Formula  Space group  Case  Method  Remark  Result
monoclinic Mo1 O2 Rb2 S2  C2/c  Nb_Mo, 1/4 substitution  GGA-PBEsol  -  net spin magnetic moment per cell 1 μB; maximum local spin moment 0.283 μB
orthorhombic In1 N1 O1 Zn1  Pmc2₁  Cd_In, 1/8 substitution  GGA-PBEsol  doubtful: the moment doesn't fit the electron count, so bands are partly filled on this k-mesh  net spin magnetic moment per cell 0.557 μB; maximum local spin moment 0.095 μB
orthorhombic lanthanum lutetium oxide  -  Hf_Lu, 1/8 substitution  GGA-PBEsol  -  net spin magnetic moment per cell 0.949 μB; maximum local spin moment 0.149 μB
rhombohedral Al6 As1 Ga1 P6  R3m  neutral V_Al (site 3 of 6), 42-atom supercell  r²SCAN  -  net spin magnetic moment per cell 3 μB; maximum local spin moment 0.409 μB
orthorhombic barium sulfate  Pnma  neutral V_Ba, 48-atom supercell  GGA-PBEsol  -  net spin magnetic moment per cell 2 μB; maximum local spin moment 0.134 μB
SrCaSn2O6  Pmn21  V substituting for Sn, 1 in 8  r²SCAN+D3(BJ)  -  net spin magnetic moment per cell 1 μB; maximum local spin moment 0.849 μB
tetragonal ordered Mg₀.₅Zn₀.₅S  P4̄m2  Sb_Zn, 1/8 substitution  AM05  -  net spin magnetic moment per cell 0.998 μB; maximum local spin moment 0.231 μB
rhombohedral B2 P1 Sb1  R3m  neutral V_Sb (site 1 of 2), 32-atom supercell  PBEsol+SOC  -  net spin magnetic moment per cell 0.998 μB; maximum local spin moment 0.268 μB; magnitude of the largest atomic orbital magnetic moment 0.000 μB
Al6C3N2  R-3m  Si substituting for Al (next to 1 C and 3 N), 1 in 24  HSEsol  doubtful  net spin magnetic moment per cell 0.500 μB; maximum local spin moment 0.016 μB
WZ indium arsenide  -  Ta_In, 1/18 substitution  GGA-PBEsol  doubtful  net spin magnetic moment per cell 0.419 μB; maximum local spin moment 0.178 μB
monoclinic Cs₃RbCu₂P₂ (cesium rubidium copper phosphide)  Pm  neutral V_Rb, 32-atom supercell  AM05  doubtful: the moment doesn't fit the electron count, so bands are partly filled on this k-mesh  net spin magnetic moment per cell 0.717 μB; maximum local spin moment 0.089 μB
SrRu2O6  P-31m  In substituting for Ru, 16.7% In  PBEsol+SOC  doubtful: the moment doesn't fit the electron count, so bands are partly filled on this k-mesh  net spin magnetic moment per cell 0.761 μB; maximum local spin moment 0.214 μB; magnitude of the largest atomic orbital magnetic moment 0.003 μB
orthorhombic barium titanate  -  Ir_Ti, doped with 25% iridium  r²SCAN  -  net spin magnetic moment per cell 1 μB; maximum local spin moment 0.464 μB
BaZrO3  I4/mcm  Ca substituting for Zr, 25% Ca  DFT-LDA  -  net spin magnetic moment per cell 2 μB; maximum local spin moment 0.259 μB
orthorhombic Pb6 S5 Se1  Pmmm  Sb_S (site 3 of 3), 1/10 substitution  GGA-PBEsol  doubtful  net spin magnetic moment per cell 0.013 μB; maximum local spin moment 0.003 μB
monoclinic In₃Ga₂Al₂Sb₇ (indium gallium aluminum antimonide)  Cm  neutral V_In (site 2 of 3), 42-atom supercell  PBEsol+D3(BJ)  doubtful  net spin magnetic moment per cell 0.032 μB; maximum local spin moment 0.004 μB
RbLiCrO4  P31c  Cl substituting for O (5-fold site), 1 in 24  RS-DDH  -  net spin magnetic moment per cell 1 μB; maximum local spin moment 0.994 μB
wurtzite-stannite Cu2ZnGeS4  Pmn21  Br substituting for S (site 2 of 3), 1 in 16  r²SCAN  -  net spin magnetic moment per cell 1 μB; maximum local spin moment 0.204 μB
cubic lithium orthoniobate  I4̄3m  Mn_Li, 1/12 substitution  r²SCAN  -  net spin magnetic moment per cell 4 μB; maximum local spin moment 4.214 μB
tetragonal Cd3 Mg2 Se2 Te3  I4̄m2  Na_Mg, 1/6 substitution  r²SCAN  doubtful  net spin magnetic moment per cell 0.243 μB; maximum local spin moment 0.045 μB
monoclinic Ca1 Fe1 La1 O6 Sn1  Pc  N_O (site 6 of 6), 1/24 substitution  r²SCAN+rVV10  not the ground state  net spin magnetic moment per cell 19 μB; maximum local spin moment 4.052 μB
stannite-type Cu₂HgSiTe₄  -  Mo_Si, 1/5 substitution  DFT-LDA  doubtful: the moment doesn't fit the electron count, so bands are partly filled on this k-mesh  net spin magnetic moment per cell 1.61 μB; maximum local spin moment 1.088 μB
K4Hf5O12  P-3m1  neutral K vacancy (site 2 of 2), 42-atom cell  r²SCAN+D3(BJ)  doubtful: the moment doesn't fit the electron count, so bands are partly filled on this k-mesh  net spin magnetic moment per cell 0.875 μB; maximum local spin moment 0.237 μB
Ba4PtO6  R-3c  Nb substituting for Pt, 1 in 4  HSE  -  net spin magnetic moment per cell 1 μB; maximum local spin moment 0.288 μB